FeSi-type ruthenium monosilicide | AM05 | G_VRH 118.4 GPa | Young's modulus E in the Hill approximation 304.6 GPa | elastic stiffness c11 356.4 GPa | elastic stiffness c12 179.0 GPa | elastic stiffness c44 143.6 GPa
La2VCrO6 (P4/mmm) | DFT-PBE | theoretical density 6.636 g/cc | ⟨dNN⟩ 2.107 angstrom | lattice parameter a 3.893 angstrom | cell parameter along the c axis 7.869 angstrom | average distance from the La site to its 12 nearest neighbors 2.763 angstrom
Nb₂WCN₂ (Cm, monoclinic) | SevenNet-l3i5 (machine-learned potential) | cell volume per atom 11.1 Å^3/atom
TaVO5 (P21/m) | PBE+D3(BJ) | shortest center-to-vertex distance in the O coordination polyhedron 1.583 angstrom | largest O–ligand distance in the first coordination shell 2.112 angstrom